{"formula": "PtSrBa", "sg": "No. 160", "xc": "a learned potential, at 300 K with vibrations, on a structure that the potential relaxed and DFT didn't", "MLIP atomic volume at 300 K with phonon contributions [Å^3/atom]": 40.83}
{"formula": "Ir2MgB2", "sg": "No. 129", "xc": "DFT-LDA", "1/α at 30.4 nm (TDDFT) [nm]": 16.3, "1/α at 58.4 nm (TDDFT) [nm]": 6.9, "TDDFT reflectance at 30.4 nm [%]": 1.32, "TDDFT reflectance at 58.4 nm [%]": 22.5}
{"formula": "Hg6PF9Te4", "sg": "No. 156", "xc": "HSE06 hybrid DFT", "calculated band gap [eV]": 2.92}
{"formula": "SeSBr2", "sg": "No. 9", "xc": "r2SCAN+rVV10", "effective mass of electrons [m₀]": 2.31}
{"formula": "CdPd5CsS2", "sg": "No. 123", "xc": "DFT (PBEsol)", "net spin moment [μ_B/atom]": 0.00}
{"formula": "Au2PdO4", "sg": "No. 88", "xc": "r2SCAN meta-GGA", "heat of formation [eV/atom]": -0.25}
{"formula": "GeAsS", "sg": "C2/m", "xc": "a fit to the RPA's screening (on r2SCAN's bands)", "inverse screening length [Å⁻¹]": 1.20}
{"formula": "ThCa2As2Br2", "sg": "No. 166", "case": "carriers: electrons", "xc": "derived from a calculation of masses (PBEsol's bands fitted to HSE06's, without spin-orbit coupling)", "limited density-of-states mass m_d for electrons with the HSE06 hybrid functional [m₀]": 1.64}
{"formula": "K4Cl", "sg": "No. 164", "xc": "DFT (PBE)", "heat of formation [eV/atom]": -0.76}
{"formula": "MoLu2Ba3O9", "sg": "No. 164", "xc": "at 0 K, the Pockels tensor", "largest clamped electro-optic coefficient [pm/V]": 0.00, "maximum clamped electro-optic figure of merit n³r/ε (ε along the field) [pm/V]": 0.00, "maximum n³r (clamped) [pm/V]": 0.00}
{"formula": "TaCuRb2S4", "sg": "No. 70", "xc": "the Bethe-Salpeter equation (on r2SCAN's bands)", "BSE binding energy of the lowest singlet exciton [eV]": 1.137, "energy offset ΔE of the lowest optically bright exciton from the lowest singlet state [meV]": 360, "energy of the first non-dark singlet exciton relative to the lowest singlet [meV]": 0.000, "total oscillator strength of the lowest bright exciton [per nm³]": 0.16, "lowest bright exciton oscillator strength for optimally polarised light [per nm³]": 0.5, "exciton singlet–triplet splitting [meV]": 234.0}
{"formula": "PdTl2I4", "sg": "No. 123", "xc": "r2SCAN+rVV10", "heat of formation [eV/atom]": -0.50}